First-principles data

formula & case & functional & remark & result \\
\hline
Mo(110) surface reaction AlH(N(CH$_{3}$)$_{3}$) → AlH + N(CH$_{3}$)$_{3}$ (all species adsorbed) & - & RPBE//rev-vdW-DF2 & - & E$_{a}$ from the adsorbed reactant 1.25 eV \\
Ti(NH$_{3}$)F$_{4}$(ads) → TiF$_{4}$(ads) + NH$_{3}$(ads) on mixed-terminated (N/Ti) TiN(100) & - & r2SCAN+rVV10//rev-vdW-DF2 & the same calculation in rev-vdW-DF2 missed its lab check & E$_{a}$ from the adsorbed reactant 1.32 eV \\
the reaction cyclo[CH2CH2CHCHCH2CHCHCH]* → cyclo[CCH2CH2CHCHCH2CHCH]* + H* on Rh(211) & - & optB88-vdW//rev-vdW-DF2 & the same calculation in rev-vdW-DF2 missed its lab check & E$_{a}$ from the adsorbed reactant 0.50 eV \\
the reaction Al(CH3CH(CH2)CH3)2(Me-amd)* → Al(CH3CH(CH2)CH3)(Me-amd)* + CH3CH(CH2)CH3* on Al-terminated RuAl(100) & Me-amd: N,N'-dimethylacetamidinate & r2SCAN+rVV10//rev-vdW-DF2 & the same calculation in rev-vdW-DF2 missed its lab check & E$_{a}$ from the adsorbed reactant 0.68 eV; TS energy vs. gas-phase reactant -1.26 eV \\
dissociation of adsorbed CH$_{3}$CO into adsorbed CH$_{3}$C and O on Ir(111) & - & RPBE//rev-vdW-DF2 & - & E$_{a}$ from the adsorbed reactant 1.62 eV \\
the reaction SiHN(C(CH3)(NCH3))(CH3)* → SiN(C(CH3)(NCH3))(CH3)* + H* on Ru(10-15) & - & optB88-vdW//rev-vdW-DF2 & the same calculation in rev-vdW-DF2 missed its lab check & E$_{a}$ from the adsorbed reactant 0.03 eV \\
the reaction Ti(C2H4)CpCl2* → TiCpCl2* + C2H4* on Al-terminated Al3Ti(110) & - & RPBE//rev-vdW-DF2 & the top lies below the separated reactants or products & E$_{a}$ from the adsorbed reactant -0.02 eV \\
the reaction CH3NHCH* → CH3NHC* + H* on Si-terminated MnP-type RhSi(011) (axes b < a < c) & - & rev-vdW-DF2 & this method missed its lab check & E$_{a}$ from the adsorbed reactant 1.42 eV \\
H elimination from adsorbed cyclo[CH(SiH$_{3}$)CHCHCHCH] to adsorbed cyclo[CH(SiH$_{2}$)CHCHCHCH] plus adsorbed H on the Si-terminated Mo$_{3}$Si(110) surface & - & RPBE//rev-vdW-DF2 & the top lies below the separated reactants or products & E$_{a}$ from the adsorbed reactant 0.13 eV; TS energy vs. gas-phase reactant -0.51 eV \\
dissociation of cyclo[CH$_{2}$CH$_{2}$CH$_{2}$CH$_{2}$CH$_{2}$CH$_{2}$CH$_{2}$CH]* into cyclo[CH$_{2}$CH$_{2}$CH$_{2}$CH$_{2}$CH$_{2}$CH$_{2}$CHCH]* and H* on the Al-terminated (001) slab of θ-CuAl$_{2}$ & - & optB88-vdW//rev-vdW-DF2 & the same calculation in rev-vdW-DF2 missed its lab check & E$_{a}$ from the adsorbed reactant 1.06 eV \\
EtCp* → cyclo[C(CHCH$_{3}$)CHCHCHCH]* + H* on Co(0001) & - & rev-vdW-DF2 & this method missed its lab check & E$_{a}$ from the adsorbed reactant 0.44 eV \\
cleavage of CHNC* into CH* and CN* on δ-Ni$_{2}$Si(100) terminated by Ni (axis convention b < a < c) & - & optB88-vdW//rev-vdW-DF2 & the same calculation in rev-vdW-DF2 missed its lab check & E$_{a}$ from the adsorbed reactant 0.71 eV \\
cyclo[CH$_{2}$CH$_{2}$CH$_{2}$CHCH]* → cyclo[CH$_{2}$CH$_{2}$CHCHCH]* + H* on Ni(111) & - & optB88-vdW//rev-vdW-DF2 & the same calculation in rev-vdW-DF2 missed its lab check & E$_{a}$ from the adsorbed reactant 0.46 eV; TS energy vs. gas-phase reactant -0.63 eV \\
*HCN → *CH + *N on C54-TiSi$_{2}$(111) (Si-terminated) & - & optB88-vdW//rev-vdW-DF2 & the same calculation in rev-vdW-DF2 missed its lab check & E$_{a}$ from the adsorbed reactant 1.10 eV; TS energy vs. gas-phase reactant -0.58 eV \\
surface reaction Al(C$_{2}$H$_{5}$)Br* → Al(C$_{2}$H$_{5}$)* + Br* on the Al-terminated γ-TiAl(110) surface & - & RPBE//rev-vdW-DF2 & - & E$_{a}$ from the adsorbed reactant 0.09 eV \\
elementary step BHN(C(CH$_{3}$)(NCH$_{3}$))(CH$_{3}$)* → BH* + Me-amd* on the (111) surface of copper & Me-amd: N,N'-dimethylacetamidinate & RPBE//rev-vdW-DF2 & - & E$_{a}$ from the adsorbed reactant 1.30 eV \\